Simulation summary

At the r2SCAN level, BaY₄In₅ (110) (P4/mmm, #123) (8.0 Å film) shows a surface energy of 0.81 J/m².
According to r2SCAN, In substituting for Ag in MoPd9Ag2 (P4/mmm) (1 in 4) has a density of states within about 0.4 eV of the Fermi level of 0.846 states/eV per atom.
According to r2SCAN, a (010) film of TiW2NbO8 (about 10 Å thick (on the ordered crystal's own axes), with S for the outermost O) has a work function of 4.88 eV.
According to LDA, Sr₂Ca₂Pt₂Pd (R3m, #160) (remark: doubtful: it includes the strain energy of another functional's geometry) has an energy of mixing from Ca4Pt2Pd and Sr4Pt2Pd in the R-3m structure of 23.32 meV/atom.
At the SevenNet-l3i5 (machine-learned potential) level, Hf₂PtGa₂ (C2/m, #12) shows a lowest optical phonon at the zone centre (negative if imaginary) of 48.26 cm⁻¹.
At the rev-vdW-DF2 level, a two-dimensional (2D) nanosheet of MnGa₂S₄ (R3m, #160) (1 layer) shows a magnetic moment of 0.60 μB per atom.
According to r2SCAN, InAl₂P₃ (P3m1, #156) has a lattice constant a of 3.962 Å and a lattice constant c of 19.60 Å.
At the r2SCAN level, ordered Hg₀.₂Zn₀.₈S₀.₆Te₀.₄ (010) (Cm, #8) (8.1 Å film) shows an ionization energy of 5.84 eV.
According to r2SCAN, Ge substituting for N (site 2 of 2) in Mg3MoN3 (Cmcm) (1 in 12) has a calculated gap between filled and empty levels of 0.000 eV.
According to r2SCAN, Rb₆Na₂Au₄BiSb₃ (Cm, #8) has a formation energy of -0.55 eV per atom.
According to r2SCAN, Cu-site Te in Cu₃AsS₄ (P4̄3m, #215) (1 in 12) has a mean distance from the doped site to its 4 nearest neighbours of 2.696 Å and a change in volume per atom of 4.645 %.
At the r2SCAN level, In substituting for Zn (site 1 of 2) in CdZn3S4 (P-4m2) (1 in 12) shows a substitution energy of 1.78 eV.
At the PBE0 level, a neutral Se-on-Cu antisite defect (site 2 of 3) in Cu₆MnWSe₈ (P4̄m2, #115) (32-atom cell) shows a calculated widest gap near the Fermi level of 0.731 eV, a calculated gap between filled and empty levels of 0.731 eV, a net spin moment of the cell of 7 μB and a largest spin moment on one atom of 4.132 μB.
According to SG4, RhPd₅ (100) (Cmmm, #65) (7.7 Å film) has a work function of 5.03 eV.
According to PBEsol, AgBi₃O₄Br₂ (Amm2, #38) has a calculated smallest direct gap of 1.512 eV.
According to r2SCAN+rVV10, a neutral Ni vacancy (site 2 of 2) in MgNi₂IrO₆ (R3, #146) (40-atom cell) has a net spin moment of the cell of 8 μB and a largest spin moment on one atom of 1.256 μB.
According to r2SCAN, V4Cr3Ru (Pmmm) has a bulk modulus of 248 GPa.
At the MACE-MPA-0 (machine-learned potential) level, Cd-site Hg (next to 3 S and 1 Te) in MgCd₂STe₂ (P3m1, #156) (1 in 8) shows a substitution energy of 0.85 eV.
At the optPBE-vdW level, a two-dimensional (2D) nanosheet of AsO₂ shows an electron affinity of 5.16 eV.
According to HSE06, a neutral Ga vacancy (site 3 of 6) in Ga6N5Sb (Pm) (24-atom cell) has a density of states within about 0.4 eV of the Fermi level of 0.102 states/eV per atom.
At the rVV10 level, a thin film exposing the (010) face of AuAsTe (about 8 Å thick (on the ordered crystal's own axes)) shows a calculated band gap of 0.00 eV.
At the LDA level, a neutral I vacancy (site 1 of 3) in La₆Ge₃I₅ (P1̄, #2) (28-atom cell, from the pure elements) (remark: doubtful: it includes the strain energy of another functional's geometry) shows a formation energy of 3.87 eV.
According to r2SCAN, Co₅Pd₃ (112̄0) (P3m1, #156) (5.2 Å film) has a surface energy of 1.94 J/m².
At the MS0 level, Zr₂Pt₂GaBi (I4̄2d, #122) shows a calculated band gap of 1.09 eV.